Computed values

When CO2 [Pbcn] (at 3 GPa) is calculated with r²SCAN+D3(BJ)-ATM, the average electron effective mass is 0.75 mₑ.
When AgGaS<sub>2</sub> [R3m] (using the AgAlS<sub>2</sub> cell parameters) is calculated with DFT (LDA), the average electron effective mass is 0.28 mₑ.
We ran DFT-PBEsol on TiCoPtAl [F-43m] (+1.2% uniaxial strain along [001]) and found that its mass density is 10.04 g cm⁻³, its mean NN distance is 2.604 angstrom, its minimum first-shell distance around Ti is 2.604 angstrom, its longest Ti bond length in the first coordination shell is 2.604 angstrom and its average transverse strain is -0.672 %.
We ran SevenNet-0 (machine-learned potential) on Hf<sub>3</sub>Rh<sub>2</sub>CoAl<sub>3</sub> [P-62m] (remark: doubtful: it relaxed to a cell whose proportions differ from the given one's by over 8%) and found that its lowest Γ-point phonon frequency excluding acoustic modes (imaginary reported as negative) is 61.00 cm^-1.
When TiMoCo<sub>3</sub>Pt<sub>3</sub> [P-4m2] is calculated with r²SCAN-L, the total magnetic moment per atom is 0.42 Bohr magnetons per atom.
When GeBi2S2Te2 [Pmm2] (at 0.5 GPa) is calculated with DFT-PBEsol, the calculated bandgap is 0.00 eV.
We ran PBEsol+DMFT on Fe4CoPt3 [P4/mmm] and found that its long-time d-shell moment in the paramagnet (maximum over sites) is 2.571 Bohr magnetons and its largest instantaneous d-electron local moment is 2.804 Bohr magnetons.
We ran DFT-r2SCAN on Sc2TiN3 [I4/mmm] and found that its electronic density of states near the Fermi level (within about 0.4 eV) is 0.234 states/eV per atom.
We ran TPSSh on InGaAlSb<sub>3</sub> [Cm] (-1.5% uniaxial deformation along [001]) (remark: doubtful: the k-mesh, or the interpolation on it, may be too coarse) and found that its calculated minimum direct energy gap is 0.918 eV.
When ordered AlP<sub>0.875</sub>As<sub>0.125</sub> [Fmm2] is calculated with PET-OMAD-S+D3(BJ) (machine-learned potential), the bulk modulus K is 86 GPa.
We ran DFT-PBEsol on Cr<sub>2</sub>Hf<sub>2</sub>C<sub>3</sub> [C2/m] and found that its ΔE<sub>f</sub> is -0.61 eV atom⁻¹.
When CuInSbO4 [Imma, #74] is calculated with r²SCAN+D4, the ΔE<sub>f</sub> is -1.16 eV atom⁻¹.
When ordered Hg<sub>0.4</sub>Zn<sub>0.6</sub>Te [I-4m2] (biaxially strained by -1.5% in the (001) plane) is calculated with Stillinger-Weber (force field), the E(ε) − E(0) is 2.699 meV/atom and the average of the two in-plane principal stresses (tension taken as positive) is -0.923 GPa.
We ran DFT (LDA) on SiF<sub>4</sub> [C2/c] (remark: doubtful) and found that its harmonic mean of the directional hole effective masses is 5.138 mₑ.
We ran DFT-PBEsol on FePtB<sub>2</sub> [Amm2] and found that its atomic volume is 9.2 Å³ per atom.
We ran DFT-r2SCAN on WPS<sub>5</sub> [C2/c] and found that its atomic volume is 21.7 Å³ per atom.